Simulation summary

AlBaGa3 [I4mm] by vdW-DF (remark: doubtful: it includes the strain energy of another functional's geometry) → ΔHf -0.44 eV per atom
Ag2GeSTe2 [Cmc21] by PET-OMat-S (machine-learned potential) → ΔHf -0.11 eV per atom
AuIn [P63/mmc] by MS0 → ΔHf -0.33 eV per atom; vs lab value: AuIn (phase not stated): formation enthalpy -10.8 kcal/mol (298.15 K)
Rh4Cu [I4/mmm] by MACE-MPA-0 (machine-learned potential) → ΔHf 0.04 eV per atom
Bi2Sc3Te [P-3m1] by GGA-PBEsol → ΔHf -0.89 eV per atom
ordered Nb3Te0.5S0.5 [F4132], superlattice, 2/2 stacking by PET-OMAD-S (machine-learned potential) → ΔHf -0.22 eV per atom
ordered CsBa0.5Sr0.5Sb [Pmma], superlattice, 2/2 stacking by LDA (remark: doubtful: it includes the strain energy of another functional's geometry) → ΔHf -0.90 eV per atom
SrInSnH [P3m1] by SevenNet-l3i5 (machine-learned potential) → ΔHf -0.39 eV per atom